First-principles data

calcium palladium germanide (Ca2Pd2Ge) (Fdd2), r²SCAN geometry, c < a < b setting | HSE06 | ballistic conductance per area (across the (001) plane): 0.0488 ×10¹⁵ S/m² | ballistic conductance per area (across the (100) plane): 0.0819 ×10¹⁵ S/m² | ballistic conductance per area (across the (010) plane): 0.0939 ×10¹⁵ S/m² | ballistic conductance per area (across the (110) plane): 0.0886 ×10¹⁵ S/m² | ballistic conductance per area (across the (101) plane): 0.0577 ×10¹⁵ S/m² | ballistic conductance per area (across the (011) plane): 0.0566 ×10¹⁵ S/m²
GaF3(01-12) at its fivefold site, reaction Ga* + 3 F* + 3 CH4(g) → Ga vacancy + Ga(CH3)3(g) + 3 HF(g) at a top Ga atom (originally bonded to 5 F), 2.01 nm² cell | RPBE//r2SCAN+rVV10 (remark: r2SCAN+rVV10 missed its lab check on which materials etch) | overall reaction energy per atom removed: 5.15 eV
2H-WS2 (space group P63/mmc) with P replacing 1% of the S atoms (3.7×10²⁰ cm⁻³), bulk layered structure, periodically repeated neutral impurities, r2SCAN+rVV10 lattice of the pure host, spin-orbit coupling not included | r2SCAN on r2SCAN+rVV10 geometries (remark: not checked against measurements) | Fermi level below the valence band edge (undoped host with as many holes in jellium): 0.268 eV
gaseous Ta(OEt)⁺, quartet, cation of: ethoxotantalum | ωB97M-V//ωB97X-D3(BJ) (remark: the doublet is spin-contaminated, so the true gap may differ much; a ground state's spin is unsure) | electronic energy of the doublet relative to the quartet: 0.01 eV
Ru(CH2CHCHCH2)(PhEt) adsorbed on Ru(0001) precovered with 7.5 NH per nm², 1.59 nm² cell, PhEt: ethylbenzene | optB88-vdW//rev-vdW-DF2 (remark: the same calculation in rev-vdW-DF2 missed its lab check on clean surfaces) | adsorption energy (negative if bound): -1.04 eV | change in adsorption energy from the clean surface (positive if weaker): 2.22 eV
hydroxylated rutile SnO2(110), with 4.7 terminal OH and 4.7 bridging OH per nm², reaction O-H* + ZnCl2 → O-ZnCl* + HCl (first ligand exchange), 1.29 nm² cell | r2SCAN+rVV10 (remark: sensitive to the slab's thickness) | zero-point correction to the activation barrier (from the adsorbed state): -0.10 eV | zero-point correction to the transition-state energy (relative to the separated reactants): -0.09 eV | zero-point correction to the adsorption energy before reaction: 0.02 eV | zero-point correction to the reaction energy (from the separated reactants to the separated products): -0.12 eV
aq. H2O2 oxidation of SiH(GeH3)2-GeH3 (Si-Ge bond, SiGe cluster model), etchant conc. 1 M, single-step oxidation, 3 added explicit H₂O | ωB97M-V/SMD//B3LYP-D4 (remark: this method missed its lab check; the change with temperature is unreliable; ωB97M-V's barriers for Ge and SiGe are far above those from measured etch rates) | Gibbs energy barrier at 80 °C (largest rise from the reactants or any minimum reached first): 156.3 kJ/mol | log10 of the Eyring rate per bond in s⁻¹ (80 °C, 1 mol/L of etchant): -10.2
OH-covered wurtzite ZnO(0001) with 5.6 bridging OH groups per nm², reaction OH* + EtSH → SEt* + H2O (surface group's replacement), surface supercell of 1.08 nm² | RPBE//r2SCAN+rVV10 (remark: not checked against measurements; a higher saddle may lie on the way; the polar slab has an unscreened field; the product isn't quite the equation's; the saddle covers only a later part of the step) | activation barrier (from the start of the path): 0.01 eV | transition-state energy (relative to the separated reactants): -0.88 eV | reverse barrier (from the adsorbed products): 0.02 eV | overall barrier (largest rise from any state to a later one, desorption included): 0.60 eV
reaction LaCl3(PH3)(g) + e⁻ → LaCl2(PH3)⁺(g) + Cl(g) + 2e⁻ | r2SCAN-D4//ωB97X-D3(BJ) (remark: not checked against measurements) | thermochemical threshold energy at 0 K: 10.73 eV
COH_ad → CO_ad + H_ad on TiSi2(021) (C49 phase, Si termination, axes b > c > a) | rev-vdW-DF2 (remark: this method missed its lab check) | activation barrier from the adsorbed reactant: 0.63 eV
diamond-cubic germanium, Ta on a lattice site (Ta_Ge), spin magnetic moments of 1 and 2 μB in charge states 0 and -1, respectively | r2SCAN + one-dimensional multiphonon theory with HSE06 coupling (remark: other routes probably dominate; such values missed their lab check badly, and real capture can be far faster) | direct multiphonon capture cross-section at 300 K (electron capture at charge 0): 6.6e-24 cm²
clean (110) surface of NiAl, surface Al atom (bonded to 6 Ni and 2 Al, and to 2 O of the adsorbate; 0.3 Å above the adsorbate-free surface's top heavy atom) beside reacted O3 (split into 3 × O (on Al and Ni)), adsorbate coverage of 1.08 per nm² | r2SCAN ΔSCF on r2SCAN+rVV10 geometries (remark: its lab check passed, but had no case like this; its calibration, in a metal, may not carry over; other products may be lower) | core-level Al 2p3/2 binding energy (from the Fermi level, calibrated to one measured line): 73.06 eV
peroxy linkage formed by self-trapped holes (charge state +2) in an amorphous oxide of Ga and Zn in the atomic ratio 2:1, within a few angstroms of one oxygen site at the valence band top, originally bonded to gallium at 1.82 Å and zinc at 1.90 and 1.94 Å, Fermi level at the conduction band bottom, relative to the film without the defect | HISS (remark: a learned potential made the glass; not checked against measurements, and a related check on crystals missed; one site in one model) | formation energy (charge +2): 5.39 eV
otherwise clean Si0.5Ge0.5(001)-2×1, strained to the lattice of Si (−2.0%), reaction BH2* → BH* + H* (decomposition of an adsorbed fragment; the group's H moves to a surface Si atom that is three or more bonds from its site, and its B atom bonds to a surface Si atom that is two bonds from its site) at the two atoms of one dimer (Si-BH2 and Si-H), 2.36 nm² cell | rev-vdW-DF2//r2SCAN+rVV10 (remark: not checked against measurements; a state with two lone dangling bonds may have a lower, spin-polarized form; one random arrangement of the alloy; the surface rearranged as it relaxed) | reaction energy: 0.04 eV
the reaction SiCl2OH* → SiClOH* + Cl* on Si-terminated tetragonal MoSi2(112) | r2SCAN+rVV10//rev-vdW-DF2 (remark: the same calculation in rev-vdW-DF2 missed its lab check; the saddle has no imaginary mode on a rigid slab) | activation barrier from the adsorbed reactant: 0.22 eV
amorphous In-Ga-Zn-O (In:Ga:Zn = 1:2:1), quenched structure 1, no defects | HSE06 ΔSCF on r2SCAN geometries (remark: such values missed their lab check; a learned potential made the glass) | change in the mean binding-energy difference O 1s less In 3d (relative to crystalline In2O3): 0.18 eV | change in the mean binding-energy difference O 1s less Ga 2p (relative to crystalline β-Ga2O3): -0.21 eV | change in the mean binding-energy difference O 1s less Zn 2p (relative to crystalline ZnO): -0.18 eV
nitrogen-doped 3C-SiC (F-43m) with [N_Si] = 4.5×10²⁰ cm⁻³ (0.926% of that sublattice), neutral dopants in a periodic supercell, lattice constants fixed at the undoped r2SCAN values, 3m site symmetry, without SOC | r²SCAN (remark: not checked against measurements) | calculated mean energy of the majority-spin impurity band in the gap (above the valence band edge): 0.98 eV | calculated bottom of the majority-spin impurity band in the gap (above the valence band edge): 0.93 eV | calculated top of the majority-spin impurity band in the gap (above the valence band edge): 1.00 eV | filling of the majority-spin impurity band in the gap: 100 % | share on N of the majority-spin impurity band in the gap: 36 % | share on N's neighbors of the majority-spin impurity band in the gap: 31 %
cyclo[CH(SiCl3)CHCHCHCH]_ads → cyclo[CH(SiCl2)CHCHCHCH]_ads + Cl_ads at the Ni/Si-terminated NiSi(111) surface | rev-vdW-DF2 (remark: this method missed its lab check) | activation barrier from the adsorbed reactant: 1.09 eV | energy of the transition state relative to the gas-phase reactant: -0.85 eV
gas-phase reaction Ti(NMe2)4 + H2O → Ti(NMe2)3(OH) + HNMe2 | r2SCAN-D4//PBE0-D3(BJ) (remark: not checked against measurements) | reaction enthalpy at 298 K: -52.8 kJ/mol
gas-phase reaction HN(CH3)2 + SiCl(OSiH3)3 → HCl + Si(OSiH3)3(N(CH3)2), second reactant: a molecular model of a chloride; surface modeled: silica | ωB97X-D3(BJ) | H-Cl distance (new bond in the first product): 1.28 Å | H-Cl Mayer bond order (new bond in the first product): 0.99 | Si-N distance (new bond in the second product): 1.69 Å | Si-N Mayer bond order (new bond in the second product): 1.21 | Hirshfeld charge on the Si at the reaction site in the second product: 0.57 e
N dangling bond (backed by two Si) near the interface of SiO2 on Si3N4 (model 2), at a depth of 0.9 Å in amorphous Si3N4 from interface 2 | r²SCAN (remark: one site in one model; one charge is only metastable; the defect moves or rebonds away from this site; the same calculation in HSE06 missed its lab check) | transition level above valence band of amorphous Si3N4 (+1/0): -1.16 eV
BH3 adsorbed on bare Rh(111), coverage 1.01 per nm², intact | r2SCAN+rVV10 | deformation energy of the surface: 0.17 eV | deformation energy of the adsorbate: 1.29 eV | interaction energy of the deformed adsorbate and surface: -4.44 eV | nonlocal dispersion term of the adsorption energy: -0.22 eV | zero-point energy change on adsorption: 0.00 eV | highest harmonic wavenumber of the adsorbate: 1836 cm-1
niobium aluminum nitride (Nb3Al2N) (P4132), r2SCAN-relaxed structure | HSE06 + Boltzmann transport with a constant mean free path (remark: not checked against measurements) | transverse orbital magnetoresistance Δρ/ρ (averaged over three axes, with field times mean free path at 100 T nm): 6.8 % | transverse orbital magnetoresistance Δρ/ρ (averaged over three axes, with field times mean free path at 1000 T nm): 160 % | longitudinal orbital magnetoresistance Δρ/ρ (averaged over three axes, with field times mean free path at 100 T nm): 3.1 % | longitudinal orbital magnetoresistance Δρ/ρ (averaged over three axes, with field times mean free path at 1000 T nm): 38 %
gaseous Cu(O2CH)2, name: bis(formato)copper | PBE0-D3(BJ)//ωB97X-D3(BJ) (remark: not checked against measurements) | vertical ionization energy: 10.35 eV | adiabatic ionization energy: 9.86 eV
elementary step NH3* → NH2* + H* on C6H6-covered Mo(110) with 1.7 preadsorbed C6H6 per nm², A = 1.75 nm² | rev-vdW-DF2 (remark: this method missed its lab check on clean surfaces' barriers; the clean surface's cell may differ in width) | energy of the transition state less that on the clean surface, both relative to the gas: 0.15 eV
one Cr atom on free-standing monolayer 1T-HfS2 with two S vacancies, one in each face and as close as they can be | rev-vdW-DF2 on r2SCAN+rVV10 geometries (remark: the same calculation in r2SCAN+rVV10 missed its lab check) | binding energy (at its deepest site, against the free atom, positive if bound): 2.80 eV | energy relative to the free atom (at the transition state for passing through): -1.29 eV | energy relative to an adatom on the pristine sheet (at its deepest site): -0.15 eV | energy relative to an adatom on the pristine sheet (at the transition state for passing through): 1.36 eV
4H-carborundum (P63mc), P atom occupying a Si lattice site neighboring the C self-interstitial (P_Si–C_i), 4H polytype, charge 0, spin 1/2, on the hexagonal site of Si, about Cs symmetry, nucleus: C with 1 C at 1.40 Å, 1 P at 1.67 Å and 2 Si at 1.99 to 2.21 Å, part of the defect and with the most spin | r2SCAN on HSE06 geometries | net spin on the atom (in its Voronoi cell): 0.483 electrons
gas-phase reaction Al(N(CH3)2)2Cp → Al(CH3NCH2)Cp + HN(CH3)2 | PBE0-D3(BJ) (remark: the same calculation in ωB97M-V missed its lab check on main-group barriers; the saddle lies below the separated products) | activation enthalpy at 298 K (one step): 197.3 kJ/mol | activation entropy at 298 K and 1 bar (one step): -8 J/(mol K)
PCl3 adsorbed on a bare anatase TiO2(101) slab, coverage 0.86 per nm², reacted: split into PCl2 (on O and Ti) and Cl (on Ti), 1 P-Cl bond opened | RPBE-D3//r2SCAN+rVV10 (remark: not checked against measurements; other products may be lower) | reactive adsorption energy from the gas (negative if exothermic): -1.38 eV
OH-terminated m-ZrO2(001) (7.5 bridging OH nm⁻²), surface O atom (bonded to 2 Zr, and to Mo of the adsorbate; 0.9 Å below the adsorbate-free surface's top heavy atom) beside the adsorbed product of the step O-H* + MoO2Cl2 → O-MoO2Cl* + HCl, adsorbate coverage of 0.93 per nm² | r2SCAN on r2SCAN+rVV10 geometries (remark: the product may have lower forms) | Bader charge of O (ground state): -1.29 e | Bader charge of O (with the core hole, counting its charge): -0.81 e
electron-impact dissociative attachment of CH3CF3 gas forming CF3CH2 and H⁻, parent molecule: 1,1,1-trifluoroethane | ωB97M-V//ωB97X-D3(BJ) (remark: not checked against measurements) | thermochemical threshold energy at 0 K: 3.73 eV
a-SiO2 slab with 4.1 surface OH per nm², reaction O-H* + HfCp(NMe2)3 → O-Hf(NMe2)3* + CpH (HfCp(NMe2)3 = (cyclopentadienyl)tris(dimethylamido)hafnium), supercell area of 1.45 nm² | ωB97M-V//r2SCAN+rVV10 (remark: not checked against measurements; includes a surface proton's move; one patch of a glass that a learned potential made; the slab has a lower form) | reaction energy (from the separated reactants to the adsorbed products): -1.21 eV | reaction energy (from the separated reactants to the separated products): -0.73 eV | desorption energy of the gaseous product: 0.48 eV